{"formula": "Li4Ti3Nb2V3O16", "sg": "Cm, #8", "xc": "DFT (r2SCAN)", "remark": "the magnetic order is undecided", "magnetization M [μB/atom]": 0.02}
{"formula": "Sr3MoO6", "sg": "R-3, #148", "case": "O monovacancy", "xc": "the study of a defect (r²SCAN, against HSE06's band edges, with one trapped carrier's self-interaction removed)", "E_form (mid-gap Fermi level, growth conditions favoring the defect) [eV]": -0.92}
{"formula": "TaMoN", "sg": "P4/nmm, #129", "xc": "DFT (r2SCAN)", "surface energy of the most stable facet and termination [J m-2]": 1.43, "work function Φ for the most stable facet and termination [eV]": 2.68}
{"formula": "BaCaGe", "sg": "Pnma, #62", "xc": "hybrid DFT (HSE06)", "calculated electronic band gap [eV]": 0.67}
{"formula": "ScAuAl2", "sg": "Cmcm", "case": "(010) surface", "xc": "r²SCAN+rVV10", "surface formation energy [J m-2]": 1.58}
{"formula": "ScHf2N2", "sg": "Immm", "case": "dilute Ti solute", "xc": "DFT (PBEsol)", "Hf-site substitutional solution enthalpy of Ti [eV]": -0.14, "Hf-site substitutional solution enthalpy of Ti at solute saturation [eV]": 0.08, "volume change per Ti atom substituting for Hf [Å^3]": -3.8}
{"formula": "Na8Tl7PbNi8F48", "sg": "P3, #143", "xc": "DFT (r2SCAN)", "shear modulus [GPa]": 20, "Young's modulus (Y) [GPa]": 53}
{"formula": "BeZnGe2As4", "sg": "I-4, #82", "case": "(103) surface", "xc": "DFT (r2SCAN)", "remark": "may be polar", "surface formation energy [J m-2]": 0.89}